First-principles data

With r²SCAN, we obtain for monoclinic Pd₅Ge₃ [C2/c] a shear modulus G of 35 GPa and a Young's modulus (Y) of 96 GPa.
With r²SCAN, we obtain for tetragonal Nb₇Ba₂O₈Se₂ [I4/mmm] a shear modulus G of 75 GPa and a Young's modulus (Y) of 187 GPa.